* Zr6ON5 in C2/m: r²SCAN rigidity modulus 137 GPa, Young modulus 347 GPa, Poisson's coefficient ν 0.27, volumetric mass density 7.25 g/cc, hydrostatic bulk modulus 248 GPa, A^U 0.52
* Chevrel phase ErMo6S8: r²SCAN rigidity modulus 46.9 GPa, Young modulus 121 GPa, Poisson's coefficient ν 0.29, volumetric mass density 6.13 g/cc, hydrostatic bulk modulus 92.4 GPa, A^U 1.5
* filled skutterudite LaOs4Sb12: r²SCAN rigidity modulus 62.2 GPa, Young modulus 157 GPa, Poisson's coefficient ν 0.26, volumetric mass density 9.54 g/cc, hydrostatic bulk modulus 110 GPa, A^U 0.38
* Sc6CoRu in #139: r²SCAN rigidity modulus 38.7 GPa, Young modulus 98.8 GPa, Poisson's coefficient ν 0.28, volumetric mass density 4.30 g/cc, hydrostatic bulk modulus 72.7 GPa, A^U 0.49